DFT results

## Cl₂ adsorption complex on OH-covered amorphous Al₂O₃, with 7.2 OH groups/nm², adsorbed without dissociation, 0.90/nm²
r²SCAN+rVV10 results
remark: one small patch, and a learned potential made the glass; the surface is metastable, as it has a lower form
adsorption-induced deformation energy of the surface: 0.09 eV
E(adsorbate in adsorbed geometry) − E(relaxed free adsorbate): 0.07 eV
ΔE_int of the deformed adsorbate and slab: -0.82 eV
adsorption energy contribution from nonlocal vdW correlation: -0.22 eV
zero-point vibrational energy difference upon adsorption: 0.02 eV
maximum harmonic frequency of the adsorbate: 410 1/cm

## bare amorphous InGaZnO4, C atom (in C5H5Mg; bonded to H and 2 C, and to Zn of the surface) of reacted MgCp2 (split into C5H5Mg (on O and Zn) and C5H5 (on In)), coverage 0.86 per nm²
PBEsol ΔSCF on r²SCAN+rVV10 geometries results
remark: its lab check passed, but had no case like this; one small patch, and a learned potential made the glass; other products may be lower
C 1s XPS binding energy referred to the vacuum level of the surface before adsorption and calibrated to a single measured peak: 290.02 eV

## adsorbed AlCl on Al-terminated θ-CuAl₂(001)
detailed balance with unit sticking on r²SCAN+rVV10//rev-vdW-DF2 results
remark: the same calculation in rev-vdW-DF2 missed its lab check on binding energies
log₁₀ of the desorption rate coefficient in s⁻¹ at 200 °C: -4.6
log₁₀ of the desorption rate coefficient in s⁻¹ at 300 °C: -1.0
log₁₀ of the desorption rate coefficient in s⁻¹ at 400 °C: 1.4

## clean (0001) surface of ruthenium, RuO4 adsorbed on a full inhibitor layer of 1,3-dimethylimidazol-2-ylidene (bound by IMe → C5H7N2* + ½ H2; 3.8 per nm²), in-plane cell area 1.57 nm²
transition-state theory on r²SCAN+rVV10 results
remark: not checked against measurements; the adsorbed precursor is ionized, so this holds only at about one per cell; with estimated vibrations
Arrhenius activation energy for molecular desorption (250 °C): 2.08 eV
log₁₀ of the Arrhenius prefactor for desorption of the intact molecule, in s⁻¹, at 250 °C: 15.4
lg(k_des/s⁻¹), molecular desorption, T = 150 °C: -9.4
lg(k_des/s⁻¹), molecular desorption, T = 250 °C: -4.6
lg(k_des/s⁻¹), molecular desorption, T = 350 °C: -1.4

## wurtzite AlN with Sc on 25% of the cation sites, (0001) film at +1% biaxial strain, one quasi-random Al36Sc12N48 cell, single domain
r2SCAN results
remark: not checked against measurements
e33: 2.48 C/m2
e31: -0.66 C/m2
e15: -0.18 C/m2
effective e31 of a clamped film: -2.03 C/m2

## S in place of one Ir atom 3.5 Å below the Si-terminated IrSi(011) surface, axes b < a < c
rev-vdW-DF2 results
remark: a whole plane shifted sideways, so it may depend on the slab's size
z(S) − z(top atoms of clean surface): -3.55 angstrom
distance of S from the ideal lattice position: 0.71 angstrom
S–Si nearest-neighbour distance: 2.22 angstrom
S–Ir nearest-neighbour distance: 2.39 angstrom
Bader charge of the sulfur atom: -1.03 e
maximal displacement magnitude among host atoms: 0.43 angstrom

## single Br_Mo defect on a site 0.7 Å under the stepped (321) surface of Mo, Br moves off-site on relaxation
RPBE on rescaled rev-vdW-DF2 geometries results
remark: the same calculation in rev-vdW-DF2 missed its lab check on pure metals
substitution energy of Br for Mo (Br referenced to gas-phase HBr minus ½ H₂, Mo to solid Mo): -0.62 eV
segregation energy E_seg with respect to the same type of site at a depth of 4.0 Å (negative if this site is favoured): -4.86 eV

## nitrogen incorporated in place of oxygen in an amorphous Ga-Zn-O network (Ga-to-Zn ratio of 1 to 5), at an O site with original bond lengths of 1.88 and 1.90 Å (Zn–O) and 1.98 Å (Ga–O)
HSE06 (relaxed in HSE06) results
remark: a learned potential made the glass; not checked against measurements, and a related check on crystals missed; the RPA puts such levels lower in energy; one site in one model; includes a lasting rearrangement of the glass
trap depth Ec − Et (1−/1+): 0.62 eV